a-Ge$_{18}$Si$_{10}$As$_{30}$Te$_{34.4}$Se$_{7.6}$ by HSE06 (remark: a learned potential made the glass) → calculated bandgap energy with band tails omitted 1.59 eV
a-Ge$_{26}$As$_{24}$Se$_{50}$ by HSE06 (remark: a learned potential made the glass) → calculated bandgap energy with band tails omitted 1.94 eV